DFT results

DFT-LDA predicts that NbW3S5Se3 (P3m1, No. 156) has a near-Fermi-level density of states (DOS, window half-width ≈ 0.4 eV) of 0.209 states/eV per atom.
DFT (PBEsol) predicts that a Fe atom occupying a Co lattice site (Fe_Co) in ZrCoNiSn (F-43m, No. 216) (1/8 substitution) has a near-Fermi-level density of states (DOS, window half-width ≈ 0.4 eV) of 0.873 states/eV per atom, a spin polarization P close to the Fermi level of -3.46 %, a net μ_spin per cell of 2.406 Bohr magnetons and a largest on-site spin moment of 1.539 Bohr magnetons.
TM gives Li substituting for Si in YSi2 (P6/mmm) (1 in 16) a near-Fermi-level density of states (DOS, window half-width ≈ 0.4 eV) of 0.460 states/eV per atom.
r2SCAN+D3(BJ) gives YAlI (C2/m, No. 12) a near-Fermi-level density of states (DOS, window half-width ≈ 0.4 eV) of 0.309 states/eV per atom.
r2SCAN meta-GGA gives La2Rh3Ge (P6_3/mmc, No. 194) a near-Fermi-level density of states (DOS, window half-width ≈ 0.4 eV) of 0.640 states/eV per atom.
WC predicts that a Pd atom occupying an Al lattice site (Pd_Al) (site 1 of 2) in D022 vanadium trialuminide (1/27 substitution) has a near-Fermi-level density of states (DOS, window half-width ≈ 0.4 eV) of 0.460 states/eV per atom.
DFT (PBEsol) predicts that a Ti atom occupying an Ir lattice site (Ti_Ir) (site 1 of 2) in NbIr (Pmma, No. 51) (1/12 substitution) (remark: doubtful: the average over energy may be far from the value at the Fermi level itself, and can even change the other way) has a near-Fermi-level density of states (DOS, window half-width ≈ 0.4 eV) of 0.859 states/eV per atom.
r2SCAN meta-GGA predicts that Sc2Ni3Ge (P63/mmc) has a near-Fermi-level density of states (DOS, window half-width ≈ 0.4 eV) of 0.571 states/eV per atom.
DFT (PBEsol) predicts that Ni2CuBi4 (P2_1/m, No. 11) has a near-Fermi-level density of states (DOS, window half-width ≈ 0.4 eV) of 0.405 states/eV per atom.
optB88-vdW predicts that a neutral interstitial N atom (N_i) in V2Mo7 (P-3m1, No. 164) (periodic cell with 36 atoms) has a near-Fermi-level density of states (DOS, window half-width ≈ 0.4 eV) of 0.633 states/eV per atom.
DFT-LDA predicts that a neutral Ge vacancy (V_Ge) (next to 4 Ni, 1 Pd and 4 Rh) in RhPdNi2Ge2 (P4mm, No. 99) (periodic cell with 24 atoms) has a near-Fermi-level density of states (DOS, window half-width ≈ 0.4 eV) of 0.767 states/eV per atom.
r2SCAN meta-GGA gives a Sn atom occupying a Ge lattice site (Sn_Ge) in MnIrCoGe (F-43m, No. 216) (25% Sn doping) a near-Fermi-level density of states (DOS, window half-width ≈ 0.4 eV) of 0.274 states/eV per atom, a spin polarization P close to the Fermi level of 73.85 %, a net μ_spin per cell of 20.06 Bohr magnetons and a largest on-site spin moment of 3.594 Bohr magnetons.
r2SCAN meta-GGA predicts that Mn substituting for Ni (next to 9 Ni and 3 Si) in Ni5Si (P-62m) (1 in 30) has a near-Fermi-level density of states (DOS, window half-width ≈ 0.4 eV) of 0.981 states/eV per atom, a spin polarization P close to the Fermi level of -43.18 % and a largest on-site spin moment of 3.459 Bohr magnetons.
r2SCAN meta-GGA predicts that a neutral interstitial O atom (O_i) in La4Te2SeS (P2/m, No. 10) (periodic cell with 32 atoms) has a near-Fermi-level density of states (DOS, window half-width ≈ 0.4 eV) of 0.503 states/eV per atom.
r2SCAN+D3(BJ) predicts that a neutral Te interstitial (Te_i) in HfTi4Se8Te2 (P-3m1, No. 164) (periodic cell with 45 atoms) has a near-Fermi-level density of states (DOS, window half-width ≈ 0.4 eV) of 0.384 states/eV per atom.
DFT (PBEsol) predicts that TiNH (P4/nmm, No. 129) has a near-Fermi-level density of states (DOS, window half-width ≈ 0.4 eV) of 0.254 states/eV per atom.